crystal  system  functional  remark  result
Ru (0001), bare  reaction C3H4F3S* → C3H4F3* + S* at a full inhibitor layer of CF3C2H4SH (bound by CF3C2H4SH → C3H4SF3* + ½ H2; 5.7 per nm²), 1.57 nm² surface unit cell  transition-state theory on optB88-vdW//r²SCAN+rVV10  r2SCAN+rVV10 missed its lab check on layers' densities and losses; the products may lie far above their lowest places; with estimated vibrations  log kb (base 10, backward reaction, s⁻¹) at 250 °C 8.5
SiO2(101) (α-cristobalite, 4.9 Si-H/nm²)  reaction Si-H* + RuCp2 → Si-Ru(C5H5)* + CpH (RuCp2 = bis(cyclopentadienyl)ruthenium), 10 Pa gas pressure, 1.63 nm² cell  transition-state theory on rev-vdW-DF2//r²SCAN+rVV10  this method missed its lab check on sticking probabilities  log₁₀ of the net reaction rate per surface site (s⁻¹) at 150 °C, side reactions ignored -23.5; log₁₀ of the net reaction rate per surface site (s⁻¹) at 250 °C, side reactions ignored -18.2; log₁₀ of the net reaction rate per surface site (s⁻¹) at 350 °C, side reactions ignored -14.8; log₁₀ of the net reaction rate per surface site (s⁻¹) at 450 °C, side reactions ignored -12.4
bare W(110)  reaction Hf(MeCp)2Me2 → Hf(MeCp)Me2* + MeCp* (Hf(MeCp)2Me2 = dimethylbis(methylcyclopentadienyl)hafnium) at a full inhibitor layer of bis(dimethylamino)dimethylsilane (bound by SiMe2(NMe2)2 → SiC4H12N* + C2H6N*; 1.3 per nm²), 1.48 nm² cell  optB88-vdW//r²SCAN+rVV10  not checked against measurements; from a constrained structure, not a true saddle; the inhibitors move aside, over an unknown barrier  apparent activation energy relative to the separated reactants 4.42 eV; activation barrier relative to the adsorbed state 5.25 eV
Cu (111), bare  reaction [C4H9S]* + Ru(C6H6)(chd) → [C4H9S]Ru(C6H6)* + chd (Ru(C6H6)(chd) = (benzene)(1,3-cyclohexadiene)ruthenium) at a full inhibitor layer of butanethiol (bound by BuSH → C4H9S* + ½ H2; 6.1 per nm²), 10 Pa gas pressure, 1.48 nm² cell  transition-state theory on optB88-vdW//r²SCAN+rVV10  not checked against measurements; from a constrained structure, not a true saddle; with estimated vibrations  log10 k_fwd (k_fwd in s⁻¹, adsorbed reactant) at 250 °C -62.1
amorphous HfO2 surface bearing 6.7 OH groups per nm²  reaction LaCp3 → La(C5H5)2* + C5H5* (LaCp3 = tris(cyclopentadienyl)lanthanum), 1.19 nm² surface unit cell  ωB97M-V//r²SCAN+rVV10  not checked against measurements; one patch of a glass that a learned potential made  energy of the adsorbed products relative to the separated reactants, with surface annealing -1.50 eV
clean TiN(100) surface  reaction [C5H7O2]* + RuCpEt(CO)2 → [C5H7O2]Ru(C5H5)Et(CO)* + CO (RuCpEt(CO)2 = dicarbonyl(cyclopentadienyl)(ethyl)ruthenium) at a full inhibitor layer of acetylacetone (enol) (bound by Hacac → C5H7O2* + ½ H2; 3.4 per nm²), less one molecule per cell,, 1.78 nm² surface unit cell  r²SCAN+rVV10  not checked against measurements; from a constrained structure, not a true saddle; other bonds change too  apparent activation energy relative to the separated reactants 2.80 eV